Ti4Fe (space group I4/m), at 3 GPa by DFT-r2SCAN (remark: without LO-TO splitting) -> highest phonon wavenumber at q = 0 (without LO–TO splitting) 292 1/cm
copper aluminum telluride (space group P-4m2) by PET-OMAD-S (machine-learned potential) -> heat of formation -0.3 eV per atom